Simulation summary

C on O's site near the interface of amorphous Al2O3 on amorphous InGaZn4O7, 6.6 Å into the amorphous InGaZn4O7 from interface 1 by TASK (remark: one site in one model; a metastable level in HSE06; the glass itself may hold the carrier; includes a wider rearrangement of the stack; the same calculation in HSE06 missed its lab check) -> transition level above valence band of amorphous InGaZn4O7 (+3/+2) 0.73 eV, transition level above valence band of amorphous InGaZn4O7 (+1/0) 1.49 eV, transition level above valence band of amorphous InGaZn4O7 (0/-1) 1.43 eV, transition level above valence band of amorphous InGaZn4O7 (-1/-2) 1.42 eV
O-deficient site (V_O) with added N close to the a-HfO2/a-InGaZn4O7 interface, distance from interface 1 into the amorphous InGaZn4O7: 2.7 Å by HISS (remark: one site in one model; a metastable level in HSE06; the glass itself may hold the carrier; the defect moves or rebonds away from this site; includes a wider rearrangement of the stack; an unsure charge correction; its depth differs with its charge; the same calculation in HSE06 missed its lab check) -> transition level above valence band of amorphous InGaZn4O7 (+4/+3) 3.00 eV